First-principles data

* single Mo adatom on the Si-terminated C11b MoSi₂(101) surface, bulk-truncated surface, most stable termination: r2SCAN meta-GGA (remark: not checked against measurements; this ideal face wouldn't be stable in equilibrium) effective attempt frequency ν* (Vineyard) for migration along [010] 16 THz, TS imaginary frequency, magnitude, [010] direction 2.4 THz
* Pt-site vacancy on the Si-terminated (110) surface of I4/mmm Pt₂Si, bulk-truncated surface, most stable termination: r2SCAN meta-GGA (remark: not checked against measurements) effective attempt frequency ν* (Vineyard) for migration along [1̄10] 19 THz, TS imaginary frequency, magnitude, [1̄10] direction 2.4 THz